Crystal & Symmetry & Case & Functional & Remark & Result \\
\hline
monoclinic SrPbTi$_2$SnO$_8$ & Cm, monoclinic & - & MACE-MPA-0 (machine-learned potential) & - & formation energy per atom -2.61 eV per atom \\
monoclinic ordered ScAl$_{0.75}$Ga$_{0.25}$ & Cm, monoclinic & - & r2SCAN & doubtful: the cell and its end members may not have kept one structure & energy of mixing ΔE$_{mix}$ (reference states: ScGa and ScAl, both in space group Cmcm) 10.63 meV per atom \\
IrRu3 & Pm-3m & - & PBEsol & - & room-temperature resistivity 7.2 μΩ-cm \\
orthorhombic W$_2$RuPt & Pmmm, orthorhombic & - & PBEsol & without LO-TO splitting & highest phonon wavenumber at q = 0 (without LO–TO splitting) 225 cm-1 \\
PdRuF6 & R-3 & +1% biaxial strain in the (0001) plane & PBEsol & doubtful: a missing or small moment may come from starting with too little spin, or none & electron spin polarization in an energy window around E$_F$ 15.16 % \\
cubic NbWMo$_2$ & F$\bar{4}$3m, cubic & - & PET-OMAD-S (machine-learned potential) & - & formation energy per atom -0.06 eV per atom \\
ThCr2Si2-type SrCo$_2$Si$_2$ & - & - & HSE06 & without LO-TO splitting & highest phonon wavenumber at q = 0 (without LO–TO splitting) 408 cm-1 \\
tetragonal Co$_4$Zn & I4/m, tetragonal & under 4 GPa & LDA & - & mean density of states in a window of roughly ±0.2 eV centred on E$_F$ 1.297 states/eV per atom; electron spin polarization in an energy window around E$_F$ -65.82 %; maximum spin magnetic moment on a single atom 1.411 μ_B \\
tetragonal CaCu$_2$SiP & I4mm, tetragonal & - & HISS & - & calculated band-gap energy 0.00 eV \\
trigonal W$_2$MnSe$_4$Te$_2$ & P3m1, trigonal & - & HSE06 & not the ground state & net magnetization 0.35 μB/atom \\
tetragonal MoFe$_3$Si$_2$ & P4/mmm, tetragonal & +1.6% uniaxial strain parallel to [001] & r2SCAN & - & average lateral strain -0.459 % \\
orthorhombic Ga$_3$AlNAs$_3$ & Pmm2, orthorhombic & - & HISS & - & calculated minimum vertical band gap 1.231 eV \\